Within GGA-PBEsol, hexagonal Mn2SbAs [#187] (3:3 superlattice) is found to have a net moment of 1.3 μB per atom.